{"compound": "WMo3C4", "space_group": "P-6m2", "method": "DFT (r2SCAN)", "calculated band gap [eV]": 0.00}
{"compound": "Ga₂HTe₂Cl", "space_group": "Cm, monoclinic", "method": "rev-vdW-DF2", "density [g/cm³]": 4.34}